## NbHf2B6 (space group P6/mmm, no. 191)
r²SCAN results
energy of formation: -1.0 eV per atom

## Heusler SnFeCo2 (110) surface (space group Fm-3m, no. 225)
r²SCAN results
adsorption energy of F by r2SCAN: -0.905 eV

## Cr2VSi6 (space group C222, no. 21)
r²SCAN results
remark: the magnetic order is undecided
net moment: 0.1 μB per atom

## ZnCu4Ni4 (space group I4/mmm, no. 139)
r²SCAN results
largest atomic moment: 0.38 μB
magnetisation: 0.00 T
size of the spin polarisation at Fermi level: 0.00 %
lead of parallel spins over the best other order: -6 meV per magnetic atom

## HgC4N2H14Cl4 (space group P21/c, no. 14)
r²SCAN+D4 results
energy of formation: -0.5 eV per atom

## Hf4ScN5 (010) surface (space group Immm, no. 71)
r²SCAN results
surface energy: 1.7 J/m²

## K3BP2 (space group C2/c)
r²SCAN results
shear modulus: 9 GPa
Young's modulus: 23 GPa

## Ni3Si2 (space group Cmcm)
GGA-PBEsol results
density: 6.96 g/cm³
energy above competing phases: 3 meV/atom
states at Fermi level: 0.31 per eV per atom
experimental value: Ni3Si2 (orthorhombic, Cmc21): density = 6.75 g/cm³